First-principles data

Experimentally, MnAl3 (phase not stated) has a formation enthalpy of -15.3 kcal/mol, or -0.166 eV/atom (298 K). Calculations on MnAl3 (space group I4/mmm) with DFT (r2SCAN) yield an E_f of -0.22 eV/atom.
Calculations on LiPtAl2 (space group Fm-3m) with DFT (r2SCAN) yield an E_f of -0.89 eV/atom.
Calculations on CuSbAs2 (space group I-42d) with r2SCAN+rVV10 yield an E_f of 0.06 eV/atom.
Calculations on Pt5Ga2Al (space group Pbam) with DFT (r2SCAN) yield an E_f of -0.71 eV/atom.
As measured, MnF2 (P42/mnm) has a formation enthalpy of -190 kcal/mol (298 K). Calculations on MnF2 (space group Fm-3m) with r2SCAN+U yield an E_f of -2.93 eV/atom.
With DFT (r2SCAN), we obtain for Ti2Cr4Si5 (space group Ibam) an E_f of -0.48 eV/atom.
Calculations on LiPbCl3 (space group R3c) with DFT (r2SCAN) yield an E_f of -1.64 eV/atom.
With r2SCAN+rVV10, we obtain for SrLaZnRuO6 (space group Pc) an E_f of -2.45 eV/atom.